DFT results

## Ge2Te3 (space group C2/c), (001) surface
r2SCAN results
ionization energy: 5.32 eV

## Ho$_{6}$WO$_{12}$ (0001) surface (space group R$\bar{3}$)
r2SCAN results
remark: 4f levels left out
ionization energy: 6.17 eV

## In$_{2}$Te$_{2}$S (010) surface (space group Cc)
r2SCAN results
ionization energy: 5.63 eV

## NaNb$_{3}$O$_{8}$ (sodium triniobate) (space group P2$_{1}$/c), (001) surface
r2SCAN results
ionization energy: 8.10 eV